HSE06 + SOC gives electrons in the conduction band of tetragonal Ga₄SnSb₂Se in I4̄2m, tetragonal a Seebeck coefficient at 300 K (doping 1e+18 per cm³) of -241 μV/K, a Seebeck coefficient at 300 K (doping 1e+19 per cm³) of -129 μV/K and a Seebeck coefficient at 300 K (doping 1e+20 per cm³) of -47 μV/K.
r²SCAN+rVV10 predicts that monoclinic In₂HfSe₃ in P2₁/m, monoclinic (remark: without LO-TO splitting) has a highest zone-center phonon frequency of 208 cm⁻¹.
r²SCAN + SOC gives triclinic C₆H₄CuN₅ in P1̄, triclinic (remark: The holes are so heavy that they may hop rather than move in bands, which the calculation assumes) a undoped Seebeck coefficient (900 K) of -175 μV/K.
HSE06 predicts that monoclinic V₂Sb(PO₄)₃ in C2/c, monoclinic has an electronic permittivity of 3.47, a refractive index of 1.86, a birefringence of 0.114, a reflectance below the gap of 0.091 and an electronic polarisability of 25.0 Å³ per formula unit.
r²SCAN+U predicts that triclinic Ca₃CoRhO₆ in P1̄, triclinic has an energy above hull of 20 meV/atom and a density of 4.81 g/cm³.
r2SCAN gives tetragonal MoP in I4₁md, tetragonal a plasma energy (a) of 4.5 eV and a plasma energy (c) of 4.8 eV.
r2SCAN gives rhombohedral CdGaSbTe in R3m, rhombohedral a band gap's slope at 300 K (by vibrations at a fixed lattice) of -0.17 meV/K, a band gap's zero point shift (by vibrations at a fixed lattice) of -20 meV and a band gap's shift at 300 K (by vibrations at a fixed lattice) of -60 meV.
r²SCAN+U+rVV10 predicts that monoclinic K₂Co(CO₃)₂·4H₂O in P2₁/c, monoclinic (at 300 K) has a lattice thermal conductivity within one 100 nm grain (a) of 0.92 W/(m K), a lattice thermal conductivity within one 100 nm grain (b) of 1.1 W/(m K) and a lattice thermal conductivity within one 100 nm grain (c) of 1.1 W/(m K).